Computed values

With GFN1-xTB (tight binding), we obtain for InGa5PAs5 [Cm] (+3% biaxial strain in the (010) plane) a volume of 24.9 Å³ per atom.

With DFT-PBEsol, we obtain for Sr2SnNbO6 [Pmm2] a density of states within about 0.2 eV of the Fermi level of 0.271 states/eV per atom.

Calculations on ordered ZnSe0.5Te0.5 [P3m1] with PET-OMat-S (machine-learned potential) yield a formation energy of -0.57 eV per atom.

Calculations on InGa3As2Sb2 [R3m] with DFT-PBE yield a lattice constant a of 4.315 Å, a lattice constant c of 42.26 Å, a density of 5.244 g/cm³ and a mean distance to the nearest neighbour of 2.601 Å.